Formula	Case	Theory	Remark	Stable charge from the valence band maximum to the conduction band minimum of Si₀.₇₅Ge₀.₂₅ [e]
O dangling bond (backed by one Si) with added H near the interface of SiO2 on Si0.75Ge0.25(110) strained to Si	5.8 angstroms inside the SiO₂ (amorphous) from interface 1	r2SCAN meta-GGA	one site in one model; shallow levels aren't counted; a lower structure may be missing	0.00